r2SCAN+rVV10 predicts that the reaction Si-C + HBr → Si-Br + H-C of one molecule with one Si-C bond in amorphous silicon oxycarbide with 9% C and no H (modelled as Si42C10O64) (at one 1.89 Å bond picked as typical, with the attacked Si bonded to 3 O and 1 C, and the leaving C to 4 Si at angles of 107°, 114° and 117° to the bond) (remark: this method missed its lab check on reaction energies; the glass is a bond-switching model; the molecule splits at another bond first) has a reaction free energy ΔG (T = 25 °C, p = 1 bar for each gas) of 2.95 eV, a reaction free energy ΔG (T = 400 °C, p = 1 bar for each gas) of 3.58 eV and a reaction free energy ΔG (T = 900 °C, p = 1 bar for each gas) of 4.39 eV.
r2SCAN+rVV10 predicts that the reaction Al-O + HBr → Al-Br + H-O of one molecule with one Al-O bond in Al2SiO5 with an amorphous structure (for one representative 1.81 Å Al–O bond, attacked Al coordinated by 4 O, leaving O by 3 Al, at 110° and 115° to the breaking bond) (remark: this method missed its lab check on reaction energies; a learned potential made the glass; other bonds change too; the search is unsure in glasses with a metal; the attacked bond doesn't fully break; the search may have missed a lower form) has a reaction free energy ΔG (T = 25 °C, p = 1 bar for each gas) of 1.54 eV, a reaction free energy ΔG (T = 400 °C, p = 1 bar for each gas) of 2.15 eV and a reaction free energy ΔG (T = 900 °C, p = 1 bar for each gas) of 2.93 eV.
r2SCAN+rVV10 gives the reaction Hf-O + H2 → Hf-H + H-O of one molecule with one Hf-O bond in HfAl2O5 with an amorphous structure (one typical site: 2 Å bond, attacked Hf with 7 O neighbors, leaving O with 1 Al and 2 Hf neighbors, angles to the bond 103° and 121°) (remark: this method missed its lab check on reaction energies; a learned potential made the glass; the search is unsure in glasses with a metal; the attacked bond doesn't fully break) a reaction free energy ΔG (T = 25 °C, p = 1 bar for each gas) of 2.18 eV, a reaction free energy ΔG (T = 400 °C, p = 1 bar for each gas) of 2.68 eV and a reaction free energy ΔG (T = 900 °C, p = 1 bar for each gas) of 3.34 eV.
r2SCAN+rVV10 gives the reaction Si-CH3 + HBr → Si-Br + CH4 of one molecule with one Si-CH3 bond in low-k organosilicate glass (SiCOH) with a 1:1 CH3:Si ratio (Si22C22O33H66 supercell) (attack on Si bonded to 2 O and 2 C, cleaving one 1.85 Å bond to C that carries 3 H and 1 Si, at 111°, 111° and 112° to that bond, site chosen for low product energy) (remark: this method missed its lab check on reaction energies; the glass is a bond-switching model) a free energy change of the reaction at 25 °C with the by-product evolved as gas and every gaseous species at 1 bar of -1.08 eV, a free energy change of the reaction at 400 °C with the by-product evolved as gas and every gaseous species at 1 bar of -1.04 eV and a free energy change of the reaction at 900 °C with the by-product evolved as gas and every gaseous species at 1 bar of -0.94 eV.
r2SCAN+rVV10 gives the reaction La-O + CH3OH → La-OCH3 + H-O of one molecule with one La-O bond in amorphous LaAlO3 (at one 2.68 Å bond picked as typical, with the attacked La bonded to 6 O, and the leaving O to 1 Al and 3 La at angles of 92°, 100° and 141° to the bond) (remark: this method missed its lab check on reaction energies; a learned potential made the glass; other bonds change too; the search is unsure in glasses with a metal; the attacked bond doesn't fully break) a reaction free energy ΔG (T = 25 °C, p = 1 bar for each gas) of 2.25 eV, a reaction free energy ΔG (T = 400 °C, p = 1 bar for each gas) of 3.04 eV and a reaction free energy ΔG (T = 900 °C, p = 1 bar for each gas) of 4.04 eV.
r2SCAN+rVV10 predicts that the reaction Zn-O + HCl → Zn-Cl + H-O of one molecule with one Zn-O bond in InGaZnO4 with an amorphous structure (at a single typical bond 2.01 Å long, where the attacked zinc has 4 Zn–O bonds and the leaving oxygen has 2 O–Zn and 2 O–In bonds, the reacting one at 107°, 118° and 127° to the others) (remark: this method missed its lab check on reaction energies; a learned potential made the glass; other bonds change too; the search is unsure in glasses with a metal; the molecule falls apart with no barrier; includes a lasting rearrangement of the glass) has a reaction free energy ΔG (T = 25 °C, p = 1 bar for each gas) of 0.75 eV, a reaction free energy ΔG (T = 400 °C, p = 1 bar for each gas) of 1.35 eV and a reaction free energy ΔG (T = 900 °C, p = 1 bar for each gas) of 2.14 eV.
r2SCAN+rVV10 predicts that the reaction P-O + CH3OH → P-OCH3 + H-O of one molecule with one P-O bond in phosphosilicate glass with one P to eight Si (modelled as Si32P4O74) (at one 1.58 Å bond picked for a low transition state, with the attacked P bonded to 4 O, and the leaving O to 1 P and 1 Si at an angle of 137° to the bond) (remark: this method missed its lab check on reaction energies; the glass is a bond-switching model) has a reaction free energy ΔG (T = 25 °C, p = 1 bar for each gas) of 0.30 eV, a reaction free energy ΔG (T = 400 °C, p = 1 bar for each gas) of 1.03 eV and a reaction free energy ΔG (T = 900 °C, p = 1 bar for each gas) of 1.96 eV.
r2SCAN+rVV10 gives the reaction Si-O + H2S → Si-SH + H-O of one molecule with one Si-O bond in Si30C10O55H30 supercell representing OSG (SiCOH) with 1 terminal methyl per 3 Si (one site chosen for a low-lying TS, d(Si–O) = 1.62 Å, ∠Si–O–Si = 122°, 4 O on the attacked Si, 2 Si on the leaving O) (remark: this method missed its lab check on reaction energies; the glass is a bond-switching model) a reaction free energy ΔG (T = 25 °C, p = 1 bar for each gas) of 1.06 eV, a reaction free energy ΔG (T = 400 °C, p = 1 bar for each gas) of 1.64 eV and a reaction free energy ΔG (T = 900 °C, p = 1 bar for each gas) of 2.36 eV.
r2SCAN+rVV10 predicts that the reaction Te-O + HF → Te-F + H-O of one molecule with one Te-O bond in TeO2 with an amorphous structure (one site chosen for a low-lying TS, d(Te–O) = 2.22 Å, ∠Te–O–Te = 132°, 4 O on the attacked Te, 2 Te on the leaving O) (remark: this method missed its lab check on reaction energies; a learned potential made the glass; other bonds change too; the molecule splits at another bond first) has a reaction free energy ΔG (T = 25 °C, p = 1 bar for each gas) of 0.07 eV, a reaction free energy ΔG (T = 400 °C, p = 1 bar for each gas) of 0.63 eV and a reaction free energy ΔG (T = 900 °C, p = 1 bar for each gas) of 1.36 eV.
r2SCAN+rVV10 gives the reaction Si-O + NH3 → Si-NH2 + H-O of one molecule with one Si-O bond in SiO2 (amorphous, low density) (one typical bond, r = 1.61 Å, θ(Si–O–Si) = 146°, nearest neighbors of attacked Si: 4 O, of leaving O: 2 Si) (remark: this method missed its lab check on reaction energies; the glass is a bond-switching model) a reaction free energy ΔG (T = 25 °C, p = 1 bar for each gas) of 1.49 eV, a reaction free energy ΔG (T = 400 °C, p = 1 bar for each gas) of 2.08 eV and a reaction free energy ΔG (T = 900 °C, p = 1 bar for each gas) of 2.81 eV.
r2SCAN+rVV10 gives the reaction Si-O + HCl → Si-Cl + H-O of one molecule with one Si-O bond in amorphous Si40O70 cell representing SiOₓ at x = 1.75 (one typical bond, r = 1.63 Å, θ(Si–O–Si) = 137°, nearest neighbors of attacked Si: 4 O, of leaving O: 2 Si) (remark: this method missed its lab check on reaction energies; the glass is a bond-switching model) a reaction free energy ΔG (T = 25 °C, p = 1 bar for each gas) of 1.47 eV, a reaction free energy ΔG (T = 400 °C, p = 1 bar for each gas) of 2.04 eV and a reaction free energy ΔG (T = 900 °C, p = 1 bar for each gas) of 2.78 eV.
r2SCAN+rVV10 gives the reaction Si-O + CH3OH → Si-OCH3 + H-O of one molecule with one Si-O bond in HfSiO4 with an amorphous structure (one site chosen for a low-lying TS, d(Si–O) = 1.6 Å, ∠Si–O–Si = 130°, 4 O on the attacked Si, 2 Si on the leaving O) (remark: this method missed its lab check on reaction energies; a learned potential made the glass; the search is unsure in glasses with a metal; the molecule splits at another bond first; the attacked bond doesn't fully break) a reaction free energy ΔG (T = 25 °C, p = 1 bar for each gas) of -0.15 eV, a reaction free energy ΔG (T = 400 °C, p = 1 bar for each gas) of 0.58 eV and a reaction free energy ΔG (T = 900 °C, p = 1 bar for each gas) of 1.51 eV.
r2SCAN+rVV10 predicts that the reaction Si-N + H2S → Si-SH + H-N of one molecule with one Si-N bond in a-SiOCN containing 11 at.% H (Si40O40N18C10H14 cell) (attack at Si bearing 2 O and 2 N, one 1.81 Å bond chosen as representative, leaving N attached to 3 Si with its other bonds 106° and 127° from it) (remark: this method missed its lab check on reaction energies; the glass is a bond-switching model) has a reaction free energy ΔG (T = 25 °C, p = 1 bar for each gas) of 1.95 eV, a reaction free energy ΔG (T = 400 °C, p = 1 bar for each gas) of 2.61 eV and a reaction free energy ΔG (T = 900 °C, p = 1 bar for each gas) of 3.45 eV.
r2SCAN+rVV10 gives the reaction Si-N + H2 → Si-H + H-N of one molecule with one Si-N bond in Hf2Si2O5N2 with an amorphous structure (at one 1.74 Å bond picked as typical, with the attacked Si bonded to 1 O and 3 N, and the leaving N to 2 Si and 1 Hf at angles of 91° and 138° to the bond) (remark: this method missed its lab check on reaction energies; a learned potential made the glass; the search is unsure in glasses with a metal; the attacked bond doesn't fully break) a reaction free energy ΔG (T = 25 °C, p = 1 bar for each gas) of 1.71 eV, a reaction free energy ΔG (T = 400 °C, p = 1 bar for each gas) of 2.21 eV and a reaction free energy ΔG (T = 900 °C, p = 1 bar for each gas) of 2.89 eV.
r2SCAN+rVV10 predicts that the reaction S-S + CH3OH → S-OCH3 + H-S of one molecule with one S-S bond in amorphous GeS2 (at one 2.05 Å bond picked as typical, with the attacked S bonded to 1 S and 1 Ge, and the leaving S to 1 S and 1 Ge at an angle of 101° to the bond) (remark: this method missed its lab check on reaction energies; a learned potential made the glass) has a reaction free energy ΔG (T = 25 °C, p = 1 bar for each gas) of 1.19 eV, a reaction free energy ΔG (T = 400 °C, p = 1 bar for each gas) of 1.81 eV and a reaction free energy ΔG (T = 900 °C, p = 1 bar for each gas) of 2.58 eV.
r2SCAN+rVV10 predicts that the reaction Si-O + NH3 → Si-NH2 + H-O of one molecule with one Si-O bond in Y2Si2O7 with an amorphous structure (at a representative 1.64 Å Si–O bond, with the attacked Si coordinated by 4 O, and the leaving O by 1 Si and 2 Y at 121° and 128° to that bond) (remark: this method missed its lab check on reaction energies; a learned potential made the glass; other bonds change too; the search is unsure in glasses with a metal) has a reaction free energy ΔG (T = 25 °C, p = 1 bar for each gas) of 1.79 eV, a reaction free energy ΔG (T = 400 °C, p = 1 bar for each gas) of 2.45 eV and a reaction free energy ΔG (T = 900 °C, p = 1 bar for each gas) of 3.28 eV.